Computed values

formula & symmetry & system & method & remark & result \\
\hline
substitutional nitrogen impurity (N_O) in amorphous In-Ga-Zn-O of composition In:Ga:Zn = 5:1:6 & - & where the removed O had bonds to Zn (2.02 and 2.24 Å) and In (2.14 and 2.36 Å) & HSE06 (relaxed in HSE06) & a learned potential made the glass; not checked against measurements, and a related check on crystals missed; one site in one model & donor ionization energy (0/+) 0.00 eV; (-/0) thermodynamic transition level below the conduction band edge 0.54 eV; (-/+) thermodynamic transition level above the valence band edge 2.01 eV; (0/+) thermodynamic transition level above the valence band edge 2.28 eV; acceptor ionization energy (-/0) 1.74 eV \\
amorphous In-Ga-Zn oxide (In:Ga:Zn = 3:1:1) & - & In atom (bonded to 5 O; to 6 O without the defect; 2.45 Å from the defect) at an O vacancy (charge 0; the missing O was bonded to 3 In and 1 Ga; nearest metals In at 2.1 Å, In at 2.1 Å, Ga at 2.2 Å, In at 2.4 Å and In at 2.6 Å) & r²SCAN & such values missed their lab check, which had only other elements; a learned potential made the glass; it may ionize in a larger cell & QCC C_Q for In-115 182 MHz; η$_Q$ 0.83 \\
Ge-terminated Si(001)-(2×1), clean apart from the reaction site, with Ge as the top atomic layer & - & reaction GaCH3* → Ga* + CH3* (decomposition of an adsorbed fragment; the group's CH3 moves to a surface Ge atom that is two bonds from its site) bridging the two atoms of one dimer (Ge and Ge), 2.36 nm² surface cell & r²SCAN+rVV10 & the surface rearranged as it relaxed & R(C-Ge) in the transition-state geometry, new bond 2.54 angstrom; transition-state interatomic distance of the Ga–C bond broken in the reaction 2.16 angstrom; lower bound on the imaginary frequency of the transition state 212 cm^-1 \\
a-Si$_3$N$_4$ with an areal density of 4.3 per nm² for NH$_2$ and 4.3 per nm² for NH & - & reaction [C2H3O2]* + Ru(chd)(CO)3 → [C2H3O2]Ru(chd)(CO)2* + CO (Ru(chd)(CO)3 = tricarbonyl(1,3-cyclohexadiene)ruthenium) at a full inhibitor layer of acetic acid (bound by AcOH + NH2* → C2H3O2* + NH3; 4.3 per nm²), less one molecule per cell,, A = 1.16 nm², P = 10 Pa & transition-state theory on rev-vdW-DF2//r²SCAN+rVV10 & not checked against measurements; from a constrained structure, not a true saddle; its edge-sharing tetrahedra may be unusually reactive; one patch of a glass that a learned potential made; the slab has a lower form; with estimated vibrations & log10 k$_{fwd}$ (k$_{fwd}$ in s⁻¹, adsorbed reactant) at 250 °C -3.9 \\
the reaction Al(CH3)ClF* → Al(CH3)Cl* + F* on Al-terminated γ-TiAl(110) & - & - & harmonic transition-state theory on rev-vdW-DF2 & this method missed its lab check on barriers & 200 °C forward rate constant, log10(k/s⁻¹) 7.2; 300 °C forward rate constant, log10(k/s⁻¹) 8.2; 400 °C forward rate constant, log10(k/s⁻¹) 9.0; common logarithm of the rate constant of the back reaction in s⁻¹ per site, at 300 °C and unit coverages 11.2; log10 of the fraction of gas-phase collisions with the surface that lead to reaction at 300 °C 0.0 \\
clean Ru(0001) & - & full inhibitor layer of hexafluoroacetylacetone (enol) (bound by Hhfac → C5HO2F6* + ½ H2), grafting density 2.5 molecules/nm², 1.57 nm² simulation cell & RPBE//r²SCAN+rVV10 & r2SCAN+rVV10 missed its lab check on layers' densities and losses & mean ΔE$_{rxn}$ per molecule 0.68 eV; reaction energy of putting back the most weakly held molecule 1.00 eV \\
gas-phase dissociative ionization e⁻ + Ta(O)Me → TaO⁺ + CH3 + 2 e⁻ & - & - & B2GP-PLYP-D3(BJ)//ωB97X-D3(BJ) & not checked against measurements & thermochemical threshold at 0 K 10.44 eV \\
gaseous CrI2 & - & name: chromium diiodide & ωB97M-V//ωB97X-D3(BJ) & - & E(anion//anion) − E(anion//neutral) -0.34 eV \\
Sr$_2$TiO$_4$ (Ruddlesden-Popper) & - & (001) film clamped to the lattice of SrMoO3, space group Fmm2, the ideal Ruddlesden-Popper cell's axes a ≤ b, single domain at 0 K and fixed strain & GGA-PBEsol & the same calculation in r2SCAN+rVV10 missed its lab check; functionals disagree on how polar it is; the cell is polar, so this may be a frozen ferroelectric's response; its symmetry isn't settled & mean static dielectric constant ε$_0$ 246; out-of-plane static κ 17.8; zero-frequency relative permittivity along a 361; static relative permittivity along the b axis 361; static dielectric constant along c 17.8 \\
the reaction SiHF2* → SiHF* + F* on Rh(111) & - & - & rev-vdW-DF2 & not checked against measurements & Δ$_r$E for separately adsorbed species 0.95 eV \\
an isolated pair of neutral Ne and Pt atoms & - & lowest electronic state found, relative to the separate atoms & scalar-relativistic PBE0 & not checked against measurements & potential energy of interaction with the atoms 0.25 Å apart 7470.9 eV; potential energy of interaction with the atoms 0.3 Å apart 4777.3 eV; potential energy of interaction with the atoms 0.35 Å apart 3197.2 eV; potential energy of interaction with the atoms 0.4 Å apart 2228.2 eV; potential energy of interaction with the atoms 0.45 Å apart 1596.6 eV; potential energy of interaction with the atoms 0.5 Å apart 1161.4 eV \\
macedonite (lead titanate) & - & In$_{\mathrm{Ti}}$ center, Δμ$_i$ = 0 for all elements, relative to the elemental phases & rev-vdW-DF2 with HSE06 band edges & not checked against measurements & E$_{form}$ (E$_F$ at midgap) 5.14 eV; energetically most favorable charge state, Fermi level halfway between VBM and CBM -1 e \\
cubic YAl$_2$ & Fd$\bar{3}$m, No. 227 & Al$_{\mathrm{i}}$ center & r²SCAN + defect scattering theory & not checked against measurements; a host atom left its site as it relaxed & residual resistivity per atomic percent in the dilute limit 35.9 μΩ cm per at.% \\
two-atom system of uncharged Ar and Os in free space & - & state: lowest found, energy reference: free atoms & scalar-relativistic ωB97M-V & not checked against measurements & potential energy of interaction with the atoms 0.7 Å apart 606.2 eV; potential energy of interaction with the atoms 0.8 Å apart 366.3 eV; potential energy of interaction with the atoms 0.9 Å apart 225.0 eV \\
monoclinic HfO2 & P21/c & interstitial Co, charge 0, spin 1/2, about C1 symmetry, nucleus: O with 1 Co at 1.98 Å and 4 Hf at 2.17 to 2.32 Å, 1.98 Å from the atom with the most spin & HSE & - & ¹⁷O A-tensor eigenvalue of smallest magnitude -11.1 MHz; intermediate-magnitude principal value of the ¹⁷O hyperfine tensor -12.8 MHz; oxygen-17 hyperfine interaction tensor eigenvalue farthest from zero -16.6 MHz; core-polarization contribution to the ¹⁷O isotropic hyperfine coupling constant -0.72 MHz \\
a-Al$_2$O$_3$ with a surface OH coverage of 7.2 per nm² & - & reaction O-H* + WF6 → O-WF5* + HF at a full inhibitor layer of aniline (bound by aniline + OH* → C6H6N* + H2O; 4.5 per nm²), A = 1.11 nm², P = 10 Pa & transition-state theory on optB88-vdW//r²SCAN+rVV10 & not checked against measurements; a higher saddle may lie on the way; an unconfirmed saddle; one patch of a glass that a learned potential made; the slab has a lower form; with estimated vibrations & log10(net TOF / s⁻¹) at 250 °C, without competing reactions -22.2; log10(net TOF / s⁻¹) at 400 °C, without competing reactions -17.4; log10(net TOF / s⁻¹) at 550 °C, without competing reactions -14.3 \\
copper atom replacing iridium at the Σ3 [1$\bar{1}$0](112) symmetric tilt grain boundary in IrAl of CsCl type & - & most energetically favourable site, 1 impurity atom per 0.88 nm² & r²SCAN & - & r$_{min}$(Cu–Al) measured from the solute 2.48 angstrom; r$_{min}$(Cu–Ir) measured from the solute 2.67 angstrom; Bader charge of solute Cu -0.60 e; copper solute atomic volume from Voronoi analysis 13.6 Å3 \\
4H-silicon carbide & P6$_3$mc, No. 186 & Si$_{\mathrm{i}}$ center, global-minimum configuration found for each charge state & HSE & a charge isn't stable at this strain; not checked against measurements & formation enthalpy change ΔH$_f$ of the defect (q = -2, E$_F$ = E$_{VBM}$) at -1.5% hydrostatic volumetric strain 466 meV; strain-induced shift in formation energy under -2% in-plane biaxial strain on (001), q = -2, E$_F$ = E$_{VBM}$ 989 meV; change in defect formation energy at -1% strain under uniaxial stress along [100] for charge state -2, most favorable orientation, Fermi level at the VBM -54 meV \\
melt-quenched amorphous InGaZnO$_4$ (quench rate 270 K/ps) & - & O atom (bonded to 1 In and 2 Ga; 3.30 Å from the defect) at an O vacancy holding two H (charge +2; as one H on metal and a hydroxyl; the missing O was bonded to 2 In and 2 Ga; nearest metals Ga at 1.8 Å, In at 2.0 Å, Ga at 2.4 Å, In at 2.6 Å and In at 3.7 Å) & HSE06 on r²SCAN geometries & such values missed their lab check; a learned potential made the glass & electric quadrupole coupling constant C_Q of the O-17 nucleus 5.84 MHz \\
α-quartz silica & - & nearest-neighbor P$_{\mathrm{Si}}$–v$_{\mathrm{O}}$ pair, spin-1/2 center with charge 0 and roughly C1 symmetry & r²SCAN on HSE06 geometries & - & summed spin population Σρ(O) 0.29 electrons; summed spin population Σρ(P) 0.28 electrons; summed spin population Σρ(Si) 0.43 electrons \\
hexagonal Ti (titanium) & P6$_3$/mmc, No. 194 & F$_{\mathrm{i}}$ center, ground-state configuration, F adjacent to 6 Ti & r²SCAN & - & shortest F-Ti interatomic distance 2.16 angstrom; distance from F to the nearest ideal Ti lattice site 2.05 angstrom \\
the product complex of the gas-phase protolysis RuCp2 + N2H4 → Ru(NH2NH)Cp + CpH & - & singlet & PW6B95-D3(BJ)//ωB97X-D3(BJ) & not checked against measurements & H − H(separated reactants) at 298 K 133.4 kJ/mol \\
one Mg atom on suspended single-layer h-BN with a 21.8° tilt GB made of 5-7 rings, B-B bonded & - & - & HSE06+rVV10 on r²SCAN+rVV10 geometries & the same calculation in r2SCAN+rVV10 missed its lab check & E$_{ads}$ at the most favorable site, referenced to the isolated atom, positive for binding 0.23 eV; saddle-point energy for permeation relative to the free atom 4.63 eV; relative energy of the deepest site (zero: adatom on pristine sheet) -0.07 eV; energy of the penetration transition state referenced to the adatom on the pristine sheet 4.80 eV \\
one boron atom on defect-free free-standing single-layer hexagonal BN & - & as landed & r²SCAN+rVV10 & - & highest harmonic vibrational frequency of the guest (sheet fixed) 507 cm^-1; wavenumber of the guest's 2nd highest vibration in the harmonic approximation (sheet immobilised) 353 cm^-1; 3rd highest guest harmonic frequency in the rigid-membrane approximation 206 cm^-1 \\